First-principles data

tetragonal Zr₄NbGe₃(1 1 2) surface in I4/mcm
functional: DFT (r2SCAN)
surface energy σ: 1.99 J/m2

pyrochlore Gd₂Ru₂O₇(1 1 0) surface
functional: DFT (r2SCAN)
surface energy σ: 1.41 J/m2

monoclinic LiB₄N₄(2 0 1) surface in C2/m
functional: r²SCAN+rVV10
surface energy σ: 0.33 J/m2

BaPbSi3O9 in P-6c2, (0001) surface
functional: DFT (r2SCAN)
surface energy σ: 1.05 J/m2

Sc3HfOs8 in P3m1, (01-12) surface
functional: DFT (r2SCAN)
surface energy σ: 2.56 J/m2

AgMgGaSe3 in Cm, (010) surface
functional: r²SCAN+rVV10
surface energy σ: 0.45 J/m2

orthorhombic Zr₄Ni₃Ge(1 1 1) surface in Pmm2, ISPIN = 1
functional: DFT-PBEsol
surface energy σ: 1.76 J/m2

tetragonal GeAs(1 0 0) surface
functional: DFT (r2SCAN)
surface energy σ: 0.37 J/m2